* hydroxylated monoclinic HfO2(001) surface (7.6 bridging OH/nm²), N atom (in C7H12HfNO; bonded to 2 C and Hf, and to Hf of the surface) of the adsorbed product of the step O-Hf(C5H5)(NMe2)2* + H2O → O-Hf(C5H5)(NMe2)(OH)* + HNMe2 (earlier: HfCp(NMe2)3 binds at O-H and loses NMe2 as HNMe2), θ = 0.95 nm⁻²: HSE06 ΔSCF on r2SCAN+rVV10 geometries (remark: its lab check passed, but had no case like this; the product may have lower forms) EB(N 1s) (adsorbate-free surface E_vac = 0, calibrated to one experimental line) 402.96 eV
* pristine GaN (10-10) facet, N atom (bonded to 2 C and Sn, and to Ga of the surface; one of 2 alike) of intact adsorbed Sn(NMe2)4, θ = 1.01 nm⁻²: r2SCAN ΔSCF on r2SCAN+rVV10 geometries (remark: its lab check passed, but had no case like this) EB(N 1s) (adsorbate-free surface E_vac = 0, calibrated to one experimental line) 403.55 eV, N 1s relative binding energy (substrate line set to zero) 1.76 eV, initial-state N 1s chemical shift referenced to the substrate signal 1.01 eV, ΔBE_final(N 1s) vs. substrate peak 0.75 eV
* bare β-Si3N4(0001), surface N atom (bonded to 2 Si, and to Si of the adsorbate; 0.3 Å below the adsorbate-free surface's top heavy atom) beside the adsorbed product of the step SiCl3* → SiCl2* + Cl* (earlier: Si2Cl6 dissociates at its bond to SiCl3; SiCl3 = trichlorosilyl), coverage 0.67 per nm²: PBEsol ΔSCF on r2SCAN+rVV10 geometries (remark: its lab check passed, but had no case like this; the surface is metastable, as it has a lower form; the product may have lower forms) EB(N 1s) (adsorbate-free surface E_vac = 0, calibrated to one experimental line) 403.07 eV, N 1s relative binding energy (substrate line set to zero) 0.26 eV
* bare (101) surface of anatase TiO2, N atom (bonded to 2 C and Si) of intact adsorbed SiH(NMe2)3, θ = 0.86 nm⁻²: HSE06 ΔSCF on r2SCAN+rVV10 geometries (remark: its lab check passed, but had no case like this; at best metastable, as a reacted form is lower) EB(N 1s) (adsorbate-free surface E_vac = 0, calibrated to one experimental line) 404.42 eV